Simulation summary

Crystal	Symmetry	Case	Method	Result
trigonal ordered Sr0.5Ca0.5PtGa	P-3m1, No. 164	-	DFT-PBEsol	lowest optical phonon at the zone centre (negative if imaginary) 59.27 cm⁻¹
trigonal Ca1 Sn2	P-3m1, No. 164	-	DFT-PBEsol	lowest optical phonon at the zone centre (negative if imaginary) 134.6 cm⁻¹
trigonal Hf1 Pt1 S4	P-3m1, No. 164	under biaxial strain of +2% in the (0001) plane, other dimensions fixed	HSE06+D3	lowest optical phonon at the zone centre (negative if imaginary) 20.50 cm⁻¹
wurtz-stannite Ag2CdSiS4	-	+2.4% shear deformation between [010] and [100]	DFT-r2SCAN	lowest optical phonon at the zone centre (negative if imaginary) 31.58 cm⁻¹
rhombohedral Mo1 N3 V2	R32, No. 155	with the lattice vectors of Ta2MoN3	HSE12s	lowest optical phonon at the zone centre (negative if imaginary) 136.4 cm⁻¹
Mg4CdS5	I-4m2	-	DFT-r2SCAN	lowest optical phonon at the zone centre (negative if imaginary) 56.31 cm⁻¹; mean lattice thermal conductivity at 300 K 12.09 W/(m K); lattice thermal conductivity across the c axis at 300 K 15.16 W/(m K); mean lattice thermal conductivity at 300 K with a single isotope of each element 12.59 W/(m K)
hexagonal Ga1 Hf1 Pt1	P6_3/mmc, No. 194	-	DFT-r2SCAN	lowest optical phonon at the zone centre (negative if imaginary) 36.96 cm⁻¹
orthorhombic Br1 H2 I3 Tl2	Fmm2, No. 42	-1% isotropic strain within the (001) plane	DFT-PBEsol	lowest optical phonon at the zone centre (negative if imaginary) 19.76 cm⁻¹